Computed values

[harmonic transition-state theory on r2SCAN+rVV10//rev-vdW-DF2] surface reaction SiH4(ad) → SiH3(ad) + H(ad) on the Si termination of C54-TiSi2(111) in the presence of 7.3 preadsorbed Cl atoms per nm², supercell area of 1.36 nm² (remark: the same calculation in rev-vdW-DF2 missed its lab check on clean surfaces' barriers; the layer has a lower arrangement that the search missed; the surface itself rearranges; counts from the reactant's rearranged layer; the top may be too high, as its layer is in a higher form than the reactant's; may include a further rebuilding of the surface; any barrier to entering the layer is left out): log10 of the reaction probability per collision from the gas (300 °C, if the layer doesn't block it) = -5.9
[harmonic transition-state theory on optB88-vdW//rev-vdW-DF2] reaction Rh(C2H4)2(Cp)* → Rh(cyclo[CCHCHCHCH])(C2H4)2* + H* on Rh(211) precovered with 15.7 H per nm², supercell area of 1.78 nm² (remark: the same calculation in rev-vdW-DF2 missed its lab check on clean surfaces' barriers; any barrier to entering the layer is left out; may be too fast, as any rise to the separated fragments isn't counted): log10 of the reaction probability per collision from the gas (300 °C, if the layer doesn't block it) = -1.0
[harmonic transition-state theory on r2SCAN+rVV10//rev-vdW-DF2] reaction Mo(PhEt)2* → Mo(PhEt)* + PhEt* on Mo(110) precovered with 4.6 H per nm², 1.75 nm² cell, PhEt: ethylbenzene (remark: the same calculation in rev-vdW-DF2 missed its lab check on clean surfaces' barriers; the path may rise further; any barrier to entering the layer is left out; only an estimate, as no saddle converged; may be too fast, as any rise to the separated fragments isn't counted): log10 of the reaction probability per collision from the gas (300 °C, if the layer doesn't block it) = 0.0
[harmonic transition-state theory on optB88-vdW//rev-vdW-DF2] the reaction Ir(EtCp)(cod)* → Ir(cyclo[CCH2CH2CHCHCH2CH2CH])(EtCp)* + H* on Ir(111) precovered with 5.0 O per nm², 1.61 nm² cell, cod: 1,5-cyclooctadiene (remark: the same calculation in rev-vdW-DF2 missed its lab check on clean surfaces' barriers; the barrier may be too high, as the path starts above the reactants' lowest state; any barrier to entering the layer is left out; may be too fast, as any rise to the separated fragments isn't counted): log10 of the reaction probability per collision from the gas (300 °C, if the layer doesn't block it) = 0.0
[harmonic transition-state theory on RPBE//rev-vdW-DF2] the reaction SiH3OCH(CH2N(CH3)2)(CH3)* → dmap* + SiH3* on Ni/Si-terminated NiSi(010) (axes b < a < c), dmap: 1-dimethylamino-2-propoxide (remark: the saddle has no imaginary mode on a rigid slab; the barrier may be too low, as DFT didn't follow the whole path; it probably has a faster way to split): log10 of the reaction probability per collision from the gas (300 °C) = -10.1
[harmonic transition-state theory on rev-vdW-DF2] reaction RuCp2* → Ru(cyclo[CCHCHCHCH])(Cp)* + H* on Ru(0001) precovered with 10.1 H per nm², supercell area of 1.59 nm² (remark: this method missed its lab check on clean surfaces' barriers; the search may have missed a lower arrangement of the layer; any barrier to entering the layer is left out; may be too fast, as any rise to the separated fragments isn't counted): log10 of the reaction probability per collision from the gas (300 °C, if the layer doesn't block it) = 0.0
[harmonic transition-state theory on rev-vdW-DF2] reaction Ni(CO)4* → Ni(CO)3* + CO* on Al/Ni-terminated NiAl(110) precovered with 5.3 CH3 per nm², supercell area of 0.94 nm² (remark: this method missed its lab check on clean surfaces' barriers; counts from the reactant's rearranged layer; the top may be too high, as its layer is in a higher form than the reactant's; any barrier to entering the layer is left out; may be too fast, as any rise to the separated fragments isn't counted): log10 of the reaction probability per collision from the gas (300 °C, if the layer doesn't block it) = -3.2
[harmonic transition-state theory on rev-vdW-DF2] reaction Ti(CH3)2Cp2* → Ti(cyclo[CCHCHCHCH])(CH3)2(Cp)* + H* on Al-terminated Al3Ti(110) precovered with 2.7 CH3CH(CH2)CH3 per nm², supercell area of 1.87 nm² (remark: this method missed its lab check on clean surfaces' barriers; the barrier may be too high, as the path starts above the reactants' lowest state; may be too fast, as any rise to the separated fragments isn't counted): log10 of the reaction probability per collision from the gas (300 °C, if the layer doesn't block it) = -12.2